First-principles data

Pt5GeSi [P4/mmm] was studied in r²SCAN, where its (ρλ)_max (worst transport axis) equals 44.5 ×10⁻¹⁶ Ω m².
NiPd3Te8 [C2/m] was studied in r²SCAN+rVV10, where its (ρλ)_max (worst transport axis) equals 17.0 ×10⁻¹⁶ Ω m².
CaNiGa5 [P4/mmm] was studied in r²SCAN, where its (ρλ)_max (worst transport axis) equals 18.0 ×10⁻¹⁶ Ω m².
Sc4PdIn3 [P4/mmm] was studied in r²SCAN, where its (ρλ)_max (worst transport axis) equals 25.6 ×10⁻¹⁶ Ω m².
Within r²SCAN+rVV10, Ca6SiBi2 [P-62m] is found to have a (ρλ)_max (worst transport axis) of 52.1 ×10⁻¹⁶ Ω m² and a current spin polarization of 100 %.
Sr3CaAg4 [Pm] was studied in r²SCAN, where its (ρλ)_max (worst transport axis) equals 29.0 ×10⁻¹⁶ Ω m².
Within r²SCAN, SrNiZnGa [R3m] is found to have a (ρλ)_max (worst transport axis) of 36.7 ×10⁻¹⁶ Ω m².
Within r²SCAN, ScMgAg [P-62m] is found to have a (ρλ)_max (worst transport axis) of 19.7 ×10⁻¹⁶ Ω m².
Ca2Au2In3Ga [Cm] was studied in r²SCAN, where its (ρλ)_max (worst transport axis) equals 29.6 ×10⁻¹⁶ Ω m².
Within r²SCAN+rVV10, CaInSb [I4/mmm] is found to have a (ρλ)_max (worst transport axis) of 25.5 ×10⁻¹⁶ Ω m².
Within r²SCAN, V5Cr4Rh [P4/mmm] is found to have a (ρλ)_max (worst transport axis) of 20.1 ×10⁻¹⁶ Ω m² and a current spin polarization of -16 %.
Within r²SCAN, CaYMgZn [P4mm] is found to have a (ρλ)_max (worst transport axis) of 16.8 ×10⁻¹⁶ Ω m² and a current spin polarization of -12 %.
Within r²SCAN, HfMnAl2 [P4/mmm] is found to have a (ρλ)_max (worst transport axis) of 22.4 ×10⁻¹⁶ Ω m².
LaInSn6 [P4/mmm] was studied in r²SCAN, where its (ρλ)_max (worst transport axis) equals 19.3 ×10⁻¹⁶ Ω m².
Ca2Ag9In [R-3m] was studied in r²SCAN, where its (ρλ)_max (worst transport axis) equals 17.4 ×10⁻¹⁶ Ω m².
TiAgZn [P4/nmm] was studied in r²SCAN, where its (ρλ)_max (worst transport axis) equals 31.7 ×10⁻¹⁶ Ω m².
Ni2InTe [Pbcm] was studied in r²SCAN, where its (ρλ)_max (worst transport axis) equals 16.9 ×10⁻¹⁶ Ω m².
LiPd2Al4 [R-3m] was studied in r²SCAN, where its (ρλ)_max (worst transport axis) equals 10.2 ×10⁻¹⁶ Ω m².
Mg5Zr3 [P4/mmm] was studied in r²SCAN, where its (ρλ)_max (worst transport axis) equals 39.9 ×10⁻¹⁶ Ω m².
Ni6SnSe2 [I4mm] was studied in r²SCAN, where its (ρλ)_max (worst transport axis) equals 84.0 ×10⁻¹⁶ Ω m² and its current spin polarization equals 6 %.
Sc2Mn17C2 [C2/m] was studied in r²SCAN, where its (ρλ)_max (worst transport axis) equals 45.7 ×10⁻¹⁶ Ω m² and its current spin polarization equals -6 %.
ScAlB4 [Cmmm] was studied in r²SCAN, where its (ρλ)_max (worst transport axis) equals 33.5 ×10⁻¹⁶ Ω m².
Within r²SCAN, Pd5GaSe [P4/mmm] is found to have a (ρλ)_max (worst transport axis) of 18.3 ×10⁻¹⁶ Ω m².
Within r²SCAN, TiP2 [Pnma] is found to have a (ρλ)_max (worst transport axis) of 73.4 ×10⁻¹⁶ Ω m².